Calculations on GeSiHI in P3m1 with r²SCAN+rVV10 yield a D_calc of 3.94 g/cm^3, an energy relative to competing phases of 120 meV per atom and an E_coh of 3.19 eV atom⁻¹.
Calculations on Sr3Hg3Sb4 in I-43d with DFT (r2SCAN) yield a D_calc of 7.52 g/cm^3, an energy relative to competing phases of 26 meV per atom and an E_coh of 2.39 eV atom⁻¹.